crystal  symmetry  case  method  remark  result
OH-terminated α-cristobalite SiO$_{2}$(101) (single silanols, 4.9 OH/nm²)  -  MoO2Cl2 adsorbed on a full inhibitor layer of (dimethylamino)trimethylsilane (bound by SiMe3(NMe2) + H* → SiC3H9* + C2H7N; 2.5 per nm²), 1.63 nm² supercell  rev-vdW-DF2//r2SCAN+rVV10  not checked against measurements  molecular adsorption energy (negative if bound) -0.30 eV
amorphous In-Ga oxide (In:Ga = 1:1)  -  defect-free, quenched sample 2  HSE06 ΔSCF on r2SCAN geometries  such values missed their lab check; a learned potential made the glass  change in the mean binding-energy difference O 1s less In 3d (relative to crystalline In2O3) 0.04 eV; change in the mean binding-energy difference O 1s less Ga 2p (relative to crystalline β-Ga2O3) -0.34 eV
monoclinic HfO2  P21/c  interstitial Cu, charge +1  DFT-r2SCAN  such values missed their lab check, which had only other elements; the frozen core may make Hf's shifts 10 to 20% too large  initial-state Hf 4f binding-energy shift from the perfect crystal (one atom 3.3 Å from the defect's centre) 0.30 eV
FeSi-type cobalt monosilicide  -  $\mathrm{Mo_{Co}}$  DFT-PBEsol  not checked against measurements  relaxation volume 9.8 Å³; local moment on the solute 0.0 μB; change in the total moment from the defect 0.0 μB; slope of the formation energy with tensile biaxial strain in the (001) plane -180 meV/%; slope of the formation energy with tensile strain under uniaxial stress along [100] -65 meV/%
one added water molecule (whole or as two hydroxyls) in amorphous Ga-Zn oxide (Ga:Zn = 5:1)  -  at a site beside a void where it rests at charge 0 as two hydroxyls, with O bonded to Ga at 1.93 Å, Ga at 2.11 Å, Ga at 2.11 Å, and O bonded to Ga at 1.93 Å, Ga at 1.97 Å, Fermi level at the conduction band minimum, against water vapour  HSE06 (relaxed in HSE06)  a learned potential made the glass; not checked against measurements, and a related check on crystals missed; without dispersion; one site in one model  formation energy (charge 0) -0.49 eV
ligand exchange between [MoO$_{4}$]²⁻ and C$_{2}$H$_{6}$O$_{2}$ in water (yielding [MoO$_{3}$(C$_{2}$H$_{4}$O$_{2}$)]²⁻ + H$_{2}$O)  -  ligand, in any protonation state: ethylene glycol  ωB97M-V/C-PCM//B3LYP-D4 with no outer waters  not checked against measurements, and ωB97M-V/SMD's mean absolute error on binding constants is 8.1 log units  log10 of the equilibrium constant at 25 °C -6.4
RhAl  Pm-3m  free-standing 0.77 nm thick (111) film, 9 atomic layers, both faces Al-terminated, 300 K, current along [1-21]  RPBE on rescaled r2SCAN geometries  not checked against measurements  ballistic conductance per width (Fermi level shifted by -0.2 eV) 5.96 G₀/nm; ballistic conductance per width (Fermi level shifted by -0.1 eV) 5.70 G₀/nm; ballistic conductance per width (Fermi level shifted by +0.1 eV) 5.79 G₀/nm; ballistic conductance per width (Fermi level shifted by +0.2 eV) 6.18 G₀/nm
scandium-doped wurtzite AlN (33.3% of cation sites)  -  fully relaxed, one Al$_{32}$Sc$_{16}$N$_{48}$ SQS, lowest unconstrained polarization switching pathway found for 48 f.u.  DFT-PBEsol  not checked against measurements  switching barrier 56.9 meV per formula unit
a-In–Ga–Zn–O with cation ratio In:Ga:Zn = 1:3:6  -  Zn atom (bonded to 4 O; 3.54 Å from the defect) at an O vacancy holding one H (charge +1; as H on metal; the missing O was bonded to 1 In, 1 Ga and 1 Zn; nearest metals Ga at 2.0 Å, Zn at 2.3 Å, In at 2.7 Å, Zn at 3.3 Å and Zn at 3.5 Å)  DFT-r2SCAN  not checked against measurements; a learned potential made the glass; includes a lasting rearrangement of the glass; without the cell's charged background, about 0.2 eV higher per unit of positive charge; with the core hole its sign may differ  initial-state Zn 1s binding-energy shift (relative to its element's mean in the defect-free film) 0.08 eV; initial-state Zn 1s binding-energy shift (relative to the same atom without the defect) 0.16 eV
4H-carborundum  P6$_{3}$mc  $\mathrm{Ru_{i}}$  DFT-HSE06  a lower state may be missing; a further charge may be stable; this method missed its lab check  highest stable charge 2 e; lowest stable charge -2 e
amorphous Al$_{2}$O$_{3}$ with 7.2 OH/nm²  -  full inhibitor layer of (dimethylamino)trimethylsilane (bound by SiMe3(NMe2) + H* → SiC3H9* + C2H7N), 1.11 nm² slab cell, inhibitor loading 2.7 molecules/nm²  rev-vdW-DF2//r2SCAN+rVV10  r2SCAN+rVV10 missed its lab check on layers' densities and losses; one patch of a glass that a learned potential made; the slab has a lower form  mean reaction energy per molecule -0.95 eV; reaction energy of putting back the most weakly held molecule -0.95 eV
uncovered Ru(0001) surface  -  reaction NH2* → NH* + H* (ligand's decomposition on a metal; following NH3 → NH2* + H), 1.01 nm² surface cell  r2SCAN+rVV10  -  N-H distance at the transition state (a bond that the reaction breaks) 1.35 Å; lower bound on the transition state's imaginary frequency 1126 cm-1
beta-trisilicon tetranitride  -  $\mathrm{C_{N}}$-$\mathrm{B_{Si}}$, charge +2, C1 symmetry, local vibrational mode: the 2nd highest of 3  RPBE at r2SCAN's lattice  -  harmonic wavenumber 1195 cm-1
the gas-phase reaction InEt2 → InEt + Et  -  -  a collision-limit estimate on CCSD(T)//PBE0-D3(BJ)  not checked against measurements  log10 of an upper bound on the high-pressure rate constant in s⁻¹ (200 °C) 9.3; log10 of an upper bound on the high-pressure rate constant in s⁻¹ (300 °C) 10.9; log10 of an upper bound on the high-pressure rate constant in s⁻¹ (400 °C) 12.1
amorphous gallium zinc oxide with an atomic Ga:Zn ratio of 1:5  -  78 O atoms, defect-free, melt-quenched sample 1  HSE06 on r2SCAN geometries  such values missed their lab check; a learned potential made the glass  mean size of the quadrupole coupling C_Q of ¹⁷O (over all) 3.10 MHz; mean size of the quadrupole coupling C_Q of ¹⁷O (over the 24 bonded to 3 metals) 4.63 MHz; mean size of the quadrupole coupling C_Q of ¹⁷O (over the 53 bonded to 4 metals) 2.43 MHz
Rh(111) (clean surface)  -  Cl atom (bonded to Hf) of intact adsorbed HfCl4, surface coverage 1.01 nm⁻²  r2SCAN on r2SCAN+rVV10 geometries  -  Bader charge of Cl (ground state) -0.62 e; Bader charge of Cl (with the core hole, counting its charge) 0.04 e; adsorbate's gain of Bader electrons with the core hole (which overstates the charge transfer) 0.62